Computed values

SrSO₄ (space group P2₁/c, monoclinic)
functional: r2SCAN meta-GGA
isochoric specific heat at 298 K: 0.544 J/(g K)

ZnGa₂Se₂S₂ (space group C2, monoclinic)
functional: r2SCAN meta-GGA
isochoric specific heat at 298 K: 0.375 J/(g K)

Na₃MoO₃F₃ (space group R3, rhombohedral)
functional: r2SCAN meta-GGA
isochoric specific heat at 298 K: 0.755 J/(g K)

GdCuOSe (space group P4/nmm, tetragonal)
functional: r2SCAN meta-GGA
isochoric specific heat at 298 K: 0.286 J/(g K)

SrMnSi2O6 (space group C2/c)
functional: r²SCAN+U
isochoric specific heat at 298 K: 0.584 J/(g K)

Sr₂MgSbAs (space group Cmc2₁, orthorhombic)
functional: r²SCAN+rVV10
isochoric specific heat at 298 K: 0.302 J/(g K)

GeSi2As4 (space group I-42m)
functional: r2SCAN meta-GGA
isochoric specific heat at 298 K: 0.367 J/(g K)

KCaVO₄ (space group Cmcm, orthorhombic)
functional: r2SCAN meta-GGA
isochoric specific heat at 298 K: 0.699 J/(g K)